First-principles data

Si (001) (2×1 phase, H-capped elsewhere), band of the antisymmetric Ge-H stretch of GeH3 bonded to Ge (4 modes per cell) at the reacting site after the step Ge2H6(g) → GeH3* + GeH3* (at neighbouring atoms of two dimers in one row (bare Ge and bare Ge)), slab model with a cell area of 2.4 nm² | r²SCAN+rVV10 (remark: the product may have lower forms) | intensity-weighted mean harmonic frequency: 2141 cm^-1 | fundamental frequency in the Morse oscillator model: 2063 cm^-1 | harmonic wavenumber with deuterium substituted for hydrogen: 1526 cm^-1
α-cristobalite SiO2(101) with 4.9 single silanols per nm², band of the Si-O stretch of OH bonded to Si (mixed with the bend of OH bonded to Si; motion of the slab's own bonds; 4 modes per cell) at the reacting site before the step O-H* + Ru(EtCp)(dmpd) → O-Ru(EtCp)* + Hdmpd (dmpd = 2,4-dimethylpentadienyl), 1.6 nm² cell | r²SCAN+rVV10 (remark: such values missed their lab check in r2SCAN+rVV10) | intensity-weighted mean harmonic frequency: 915 cm^-1 | harmonic wavenumber with deuterium substituted for hydrogen: 868 cm^-1
monoclinic HfO2, complex formed by an interstitial N atom and a Nb dopant on a Hf site, charge 0, at a 3-fold site of O, C1 symmetry, local vibrational mode: the only one, mainly a stretch of O-N | r²SCAN (remark: its lab check passed, but had no case like this; the structure may be metastable in r2SCAN) | wave number within the harmonic approximation: 938 cm^-1 | harmonic LVM frequency (defect nitrogen as ¹⁵N instead of ¹⁴N): 921 cm^-1 | harmonic vibrational frequency with ¹⁸O substituted for ¹⁶O at an O site 1.47 Å from the defect N atom: 918 cm^-1
beta-N4Si3 (P6_3/m), complex formed by an interstitial O atom and an interstitial H atom, charge +1, C1 symmetry, local vibrational mode: the highest of 2, mainly a stretch of O-H | r²SCAN | wave number within the harmonic approximation: 3476 cm^-1 | harmonic LVM frequency ω after D-for-H substitution at the defect: 2531 cm^-1 | ω_harm (¹⁶O→¹⁸O at defect O): 3465 cm^-1